- Cu2In2S3Se [C2, monoclinic]: DFT-PBEsol shortest distance from Cu to its first shell of neighbours 2.273 Å, longest distance from Cu to its first shell of neighbours 2.429 Å